Calculated properties

Q: What does PBEsol give for CdZnTe<sub>2</sub> (No. 156) (-0.8% biaxial strain parallel to (0001))?
A: The hole mass (harmonic mean over directions) is 0.203 m_e, the energy relative to the unstrained cell is 1.242 meV/atom and the mean in-plane stress, positive in tension is -0.712 GPa.

Q: What does PBE give for BaSrHfSnO<sub>6</sub> (No. 47) (uniaxial [010] strain of -0.8%) (remark: doubtful)?
A: The hole mass (harmonic mean over directions) is 1.195 m_e.

Task: estimate the LDA result for PbGeSi2N4O2 (P1).
Answer: hole mass (harmonic mean over directions) 2.220 m_e

Task: estimate the PBE result for SnGeO<sub>4</sub> (No. 47).
Answer: hole mass (harmonic mean over directions) 1.606 m_e

Task: estimate the r2SCAN result for aluminum antimonide (AlSb) (uniaxial [111] strain of +1%).
Answer: hole mass (harmonic mean over directions) 0.203 m_e
Measurements on unstrained AlSb (zincblende, F-43m) find a hole mass of 0.4 m_e (300 K).

Q: What does PBE give for NaAu<sub>7</sub>O<sub>4</sub> (No. 12)?
A: The hole mass (harmonic mean over directions) is 0.455 m_e.

Task: estimate the PBE result for Na<sub>2</sub>HfMoO<sub>6</sub> (No. 146) (remark: doubtful).
Answer: hole mass (harmonic mean over directions) 3.202 m_e

Q: What does LDA give for β-germanium tetrabromide (at 3 GPa) (remark: doubtful)?
A: The hole mass (harmonic mean over directions) is 0.975 m_e.

Q: What does PBE give for CdZnW2O8 (P2) (+1.5% biaxial strain in the (100) plane) (remark: doubtful)?
A: The hole mass (harmonic mean over directions) is 1.150 m_e.

Task: estimate the LDA result for Ba<sub>5</sub>As<sub>3</sub>H (No. 193) (constrained to the Sr<sub>5</sub>As<sub>3</sub>H lattice).
Answer: hole mass (harmonic mean over directions) 0.164 m_e

Task: estimate the r2SCAN result for Lu<sub>2</sub>YSc<sub>3</sub>O<sub>9</sub> (No. 156) (+3% biaxial strain parallel to (0001)).
Answer: hole mass (harmonic mean over directions) 1.040 m_e and mean in-plane stress, positive in tension 8.229 GPa

Q: What does r2SCAN give for strontium tungstate (SrWO<sub>4</sub>) (No. 88) (at 6 GPa) (remark: doubtful)?
A: The hole mass (harmonic mean over directions) is 2.333 m_e.

Q: What does PBE+D3(BJ) give for ScSb<sub>3</sub>Se<sub>2</sub>Te<sub>4</sub> (No. 6)?
A: The hole mass (harmonic mean over directions) is 0.135 m_e.

Task: estimate the PBE result for Bi2ScAlO6 (P4/mmm) (remark: doubtful).
Answer: hole mass (harmonic mean over directions) 1.570 m_e

Task: estimate the r2SCAN result for HgZnS<sub>2</sub> (No. 8) (-0.8% biaxial strain parallel to (001)).
Answer: hole mass (harmonic mean over directions) 0.273 m_e, energy relative to the unstrained cell 0.792 meV/atom and mean in-plane stress, positive in tension -0.666 GPa

Q: What does PBE+D3(BJ) give for TiSn<sub>3</sub>S<sub>3</sub>Se<sub>5</sub> (No. 156) (remark: doubtful: the gap is so narrow that the bands may be inverted)?
A: The hole mass (harmonic mean over directions) is 0.885 m_e.

Q: What does GLLB-SC give for Zr<sub>3</sub>Si<sub>3</sub>N<sub>8</sub> (No. 6) (remark: doubtful)?
A: The hole mass (harmonic mean over directions) is 2.027 m_e.

Q: What does PBE+D3(BJ) give for Mg<sub>2</sub>ZnO<sub>3</sub> (No. 164) (+3% equibiaxial strain in (0001), other strain components zero) (remark: doubtful)?
A: The hole mass (harmonic mean over directions) is 1.162 m_e.

Task: estimate the PBEsol result for a two-dimensional (2D) nanosheet of tin monosulfide (SnS) (in-plane ε<sub>xx</sub> = ε<sub>yy</sub> = +0.75%).
Answer: hole mass (harmonic mean over directions) 0.167 m_e, energy relative to the unstrained cell 0.497 meV/atom and mean in-plane stress, positive in tension 0.405 N/m

Task: estimate the PBE result for Lu<sub>4</sub>HfO<sub>4</sub>Se<sub>4</sub> (No. 12).
Answer: hole mass (harmonic mean over directions) 0.444 m_e

Task: estimate the PBEsol result for a two-dimensional (2D) nanosheet of WSSe (in-plane ε<sub>xx</sub> = ε<sub>yy</sub> = -2%).
Answer: hole mass (harmonic mean over directions) 0.500 m_e, energy relative to the unstrained cell 13.54 meV/atom and mean in-plane stress, positive in tension -3.674 N/m

Task: estimate the AM05 result for Mg2GeSiO6 (Cc).
Answer: hole mass (harmonic mean over directions) 2.342 m_e

Q: What does PBE give for SrAg<sub>4</sub>CaO<sub>4</sub> (No. 5) (remark: doubtful)?
A: The hole mass (harmonic mean over directions) is 1.892 m_e.

Task: estimate the r2SCAN result for MgPbO<sub>2</sub> (No. 99).
Answer: hole mass (harmonic mean over directions) 1.526 m_e

Q: What does PBE give for RbLiGe2Cl6 (P4/mmm) (at 3 GPa)?
A: The hole mass (harmonic mean over directions) is 0.034 m_e.

Task: estimate the PBEsol result for InAl<sub>2</sub>Sb<sub>2</sub>As (No. 156) (at 6 GPa).
Answer: hole mass (harmonic mean over directions) 0.162 m_e

Task: estimate the PBE result for Sc<sub>4</sub>InN<sub>5</sub> (No. 166) (-3% biaxial strain parallel to (0001)) (remark: doubtful: the gap is so narrow that the bands may be inverted).
Answer: hole mass (harmonic mean over directions) 0.394 m_e

Task: estimate the vdW-DF result for Sr<sub>2</sub>ScTaO<sub>6</sub> (No. 38) (shear strain of +5.4% between the [001] and [100] directions) (remark: doubtful).
Answer: hole mass (harmonic mean over directions) 1.488 m_e

Q: What does PBE give for Cs<sub>2</sub>PbSnCl<sub>6</sub> (No. 123) (shear strain of +0.75% between the [110] and [001] directions)?
A: The hole mass (harmonic mean over directions) is 0.161 m_e, the energy relative to the unstrained cell is 0.032 meV/atom and the shear stress is 0.041 GPa.

Task: estimate the PBEsol result for InAlSn<sub>2</sub>O<sub>6</sub> (No. 146).
Answer: hole mass (harmonic mean over directions) 2.215 m_e

Q: What does LDA give for B2NAs (P-6m2)?
A: The hole mass (harmonic mean over directions) is 0.085 m_e.

Q: What does GFN1-xTB (tight binding) give for GeSi2N4 (Pm) (+2% biaxial strain in the (001) plane)?
A: The hole mass (harmonic mean over directions) is 2.036 m_e, the energy relative to the unstrained cell is 8.736 meV/atom and the mean in-plane stress, positive in tension is 5.856 GPa.